DFT results

DFT (r2SCAN) gives the (100) LaRh2As2 surface in P4/nmm, tetragonal (8.7 Å thin film) a work function Φ of 3.97 eV.
WC predicts that the (0001) surface of ScCd3 in P63/mmc (12.0 Å film) has a work function Φ of 3.95 eV.
DFT (PBEsol) gives the (010) surface of TaNbSb2 in Imm2 (9.3 Å film) a work function Φ of 4.61 eV.
WC predicts that the (11-20) Ti3NbN4 surface in R-3m, rhombohedral (4.5 Å thin film) has a work function Φ of 3.19 eV.